First-principles data

According to r²SCAN ΔSCF, Ga on Zn's site in wurtzite ZnO (P63mc) (charge +1, atom: O with 1 Ga at 1.87 Å and 3 Zn at 2.03 to 2.04 Å, 1.9 Å from the defect) (remark: such values missed their lab check) has an O 1s XPS chemical shift relative to the defect-free host of 1.03 eV, an initial-state O 1s binding-energy shift with respect to the pristine crystal of 1.00 eV and a final-state contribution to the O 1s core-level shift relative to the perfect crystal of 0.03 eV.
According to ωB97M-V/C-PCM//B3LYP-D4, Y-O bond breaking by H2O2(aq), without O-O scission, in Y2O3 modeled as an YCl2(H2O)-OY(OH)2(H2O) cluster (microsolvated by 3 additional H2O, etchant at 1 M, associative route (new group binds the metal first), not the lowest identified) (remark: this method missed its lab check; rough, as a constrained structure stands in for a saddle; the metal has fewer neighbors than in many solids, so may react far more easily than its film; the metal may hold too few waters; ωB97M-V's barriers on metals are below measured ones; forms with a further bridge, which can be much lower, were left out) has a Δ‡G at 25 °C (greatest increase from the reactants or any preceding local minimum) of 64.6 kJ/mol.
At the rev-vdW-DF2//r²SCAN+rVV10 level, a neutral C atom on Si's site in clean Si(111)-2×2 adatom surface (1.54 nm² slab cell) (remark: r2SCAN+rVV10 missed its lab check) shows a segregation energy from the sixth atomic layer to an adatom's place (negative if favourable) of 1.46 eV, a segregation energy from the sixth atomic layer to the top atomic layer (a site that bears an adatom) (negative if favourable) of 0.82 eV, a segregation energy from the sixth atomic layer to the top atomic layer (a threefold site) (negative if favourable) of -0.45 eV, a ΔE_seg(L6→L2), negative for favourable segregation of -0.21 eV and a 6th-to-3rd-layer segregation energy, negative when segregation is favoured of -0.22 eV.
At the r2SCAN level, Ga at the Al position (Ga_Al) in sapphire (alumina) (total magnetic moment 1 μB for q = -1 and 0 μB for q = -2) (remark: one charge is never the lowest (negative U); from an extrapolated curve; such barriers missed their lab check, and real ones can be far lower) shows a Marcus electron-capture barrier, q = -1 of 0.12 eV.
At the r²SCAN+rVV10 level, the reaction [C6H17N2Si]* + Hf(NMe2)4 → NMe2* + [C6H17N2Si]Hf(NMe2)3* (Hf(NMe2)4 = tetrakis(dimethylamido)hafnium) at a full inhibitor layer of bis(dimethylamino)dimethylsilane (bound by SiMe2(NMe2)2 → SiC6H17N2* + ½ H2; 1.9 per nm²) on bare (0001) face of ruthenium (lateral cell area: 1.57 nm²) (remark: not checked against measurements; from a constrained structure, not a true saddle) shows an apparent barrier (transition state vs. separated reactants) of 1.64 eV and an activation barrier relative to the adsorbed state of 2.38 eV.
At the r²SCAN with semicore states level, an In atom (bonded to 5 O at 2.08 to 2.21 Å) in amorphous InGaZnO4 of low density (5.24 g/cm³) (defect-free, quenched sample 4) (remark: such values missed their lab check, which had only other elements; a learned potential made the glass) shows a QCC C_Q for In-115 of 319 MHz.
According to scalar-relativistic r²SCAN, the Se + Sb system (two neutral atoms in free space) (lowest state found, E_int/Vnn, with Vnn the nuclear repulsion energy) (remark: not checked against measurements) has an interatomic screening function at 0.3 Å separation of 0.124, an interatomic screening function at 0.35 Å separation of 0.0981, an interatomic screening function at 0.4 Å separation of 0.0791, an interatomic screening function at 0.45 Å separation of 0.0626, an interatomic screening function at 0.5 Å separation of 0.0503 and an interatomic screening function at 0.6 Å separation of 0.0341.
At the r²SCAN+rVV10 level, Sn-substituted Pca2₁ HfO2, 3.12% of cation sites (unstressed, one Hf31SnO64 special quasi-random structure, single-domain, long axis labelled 1, positive 3 along the polarization relative to the fluorite parent phase) (remark: not checked against measurements) shows an elastic constant C11 of 399 GPa, an elastic constant C22 of 417 GPa, an elastic constant C33 of 405 GPa, an elastic constant C23 of 133 GPa, an elastic constant C13 of 113 GPa and an elastic constant C12 of 154 GPa.
According to a collision-limit estimate on ωB97M-V//PBE0-D3(BJ), the gas-phase reaction ZnCl(Me-amd) → Zn(Me-amd) + Cl (Me-amd: N,N'-dimethylacetamidinato) (remark: not checked against measurements) has an upper-bound log10 k(p→∞) at 200 °C, with k in s⁻¹ of -33.5, an upper-bound log10 k(p→∞) at 300 °C, with k in s⁻¹ of -24.7 and an upper-bound log10 k(p→∞) at 400 °C, with k in s⁻¹ of -18.5.
According to r²SCAN+rVV10, the reaction Si-H* + B2H6 → Si-B2H5* + H2 (ligand exchange on a hydrogen-ended surface) on Si(100)-(2×1), with one H on each dimer atom (1.18 nm² cell) (remark: other bonds change too) has a B–Si distance for the bond formed in the reaction, in the product of 2.02 Å.
At the harmonic transition-state theory on rev-vdW-DF2 level, the reaction Ir(acac)* → Ir* + acac* on Al/Ir-terminated IrAl(110) (acac: acetylacetonate) (remark: this method missed its lab check on barriers; the saddle is mainly another motion than the bond's breaking) shows a base-10 logarithm of the forward reaction rate constant in s⁻¹ at 200 °C of 1.4, a base-10 logarithm of the forward reaction rate constant in s⁻¹ at 300 °C of 3.4, a base-10 logarithm of the forward reaction rate constant in s⁻¹ at 400 °C of 4.8 and a lg(k_rev/s⁻¹) at 300 °C, site-normalised, unit coverages of 4.4.
According to B3LYP-D4/C-PCM, the second intermediate in the aqueous oxidation of the Ge-Si bond of GeH(OH)2-SiH3 (a cluster model of SiGe) by H2O2 (3 further explicit waters, etchant at 1 mol/L, multistep oxidation; at this point: with the bond broken and nothing in its place) has a Ge–Si_LG distance (LG: leaving group) of 4.407 Å.
According to ωB97M-V//ωB97X-D3(BJ), the gas-phase dissociation InMe(Me-amd)⁻ → In(Me-amd) + CH3⁻ (Me-amd: N,N'-dimethylacetamidinato) (remark: not checked against measurements) has an energy change on dissociation at 0 K of 2.10 eV.
At the RPBE//rev-vdW-DF2 level, the reaction CH3C(O)O* → CH3CO* + O* on Ir(211) (remark: not checked against measurements) shows a surface reaction energy ΔE, each adsorbate in its own cell of 0.04 eV.
At the LAK on r²SCAN geometries level, an O atom (bonded to 1 In and 3 Zn; 2.19 Å from the defect) at an O vacancy (charge 0; the missing O was bonded to 2 In and 2 Zn; nearest metals Zn at 1.7 Å, In at 2.2 Å, In at 2.6 Å, Zn at 3.0 Å and Ga at 3.1 Å) in amorphous InGaZnO_x (In/Ga/Zn molar ratio 1/1/2) (remark: such values missed their lab check; a learned potential made the glass; the sign means little, as η is near 1) shows a ¹⁷O C_Q of -2.89 MHz.
At the r²SCAN+rVV10//rev-vdW-DF2 level, the reaction Al(CH3)3* → Al(CH3)2* + CH3* on Al/Ni-terminated NiAl(110) precovered with 2.4 acac per nm² (1.64 nm² cell, acac: acetylacetonate) (remark: the same calculation in rev-vdW-DF2 missed its lab check on clean surfaces' barriers; the clean surface's cell may differ in width) shows a coverage-induced shift of the transition-state energy from its clean-surface value, both relative to the gas phase of 0.44 eV.
According to LAK on r²SCAN geometries, an O atom (bonded to 3 Ga and 1 Zn at 1.86 to 2.38 Å) in amorphous InGaZnO_x (In/Ga/Zn molar ratio 1/3/2) (pristine, quenched model 3) (remark: such values missed their lab check; a learned potential made the glass) has a ¹⁷O C_Q of 3.10 MHz.
According to optB88-vdW on rev-vdW-DF2 geometries, an ordered monolayer of the amine C8H19N (R-NH2 → RNH2*, R = octyl) on bare Co(0001) (5.44 molecules per nm², 2 per cell) (remark: this kind of calculation missed its lab check; such changes were mostly too negative; noisy by about 0.05 eV) has a work function shift relative to the uncoated surface of -3.18 eV.
At the a collision-limit estimate on PBE0-D3(BJ) level, the gas-phase reaction W(CO)5(OH2) → W(CO)5 + H2O (remark: not checked against measurements) shows an upper-bound log10 k(p→∞) at 200 °C, with k in s⁻¹ of 7.1, an upper-bound log10 k(p→∞) at 300 °C, with k in s⁻¹ of 8.7 and an upper-bound log10 k(p→∞) at 400 °C, with k in s⁻¹ of 9.8.
At the ωB97M-V//ωB97X-D3(BJ) level, the reaction of SiH3N(CH3)2 with HI to form SiH2IN(CH3)2 and H2 in the gas phase (remark: this method missed its lab check on activation energies) shows an activation enthalpy ΔH‡ at 298 K for the singlet pathway from isolated reactants of 106.0 kJ/mol.
According to r²SCAN+rVV10, the reaction Zr(OCH3)4* → Zr vacancy + Zr(OCH3)4(g) at a top Zr atom (originally bonded to 6 F) on beta-ZrF4 (100) (lateral cell area of 1.54 nm²) (remark: not checked against measurements; a state may be metastable) has a ΔE_des of the etch product of 4.14 eV.
At the RPBE + a Boltzmann size-effect model level, hexagonal CaNi2Si (P63/mmc, hexagonal) (grain-boundary-free, perfectly rough surfaces (p = 0), orientationally averaged) (remark: not checked against measurements; its bulk resistivity comes from a calculation that missed its lab check) shows a line resistivity at 295 K (5 nm CD, aspect ratio 1) of 60.1 uOhm cm, a line resistivity at 295 K (10 nm CD, aspect ratio 1) of 39.5 uOhm cm, a line resistivity at 295 K (20 nm CD, aspect ratio 1) of 29.3 uOhm cm and a line resistivity at 295 K (50 nm CD, aspect ratio 1) of 23.4 uOhm cm.
At the RPBE//rev-vdW-DF2 level, the SiF3I* → SiF2I* + F* step on the Ni-terminated δ-Ni2Si(100) slab (axes b < a < c) (remark: DFT didn't follow the whole path) shows an energy barrier for the surface reaction from the adsorbed initial state of 1.01 eV and a transition-state energy relative to the gas-phase reactant of 0.92 eV.
According to rev-vdW-DF2, SiH3 coadsorbed with a pre-existing acetylacetonate adlayer (1.9 acac per nm²) on a Ni/Si-terminated NiSi(111) slab (1.54 nm² cell, acac: acetylacetonate) (remark: this method missed its lab check on clean surfaces; the clean surface's cell may differ in width) has a ΔΔE_ads vs. clean surface (positive = weaker binding) of 0.12 eV.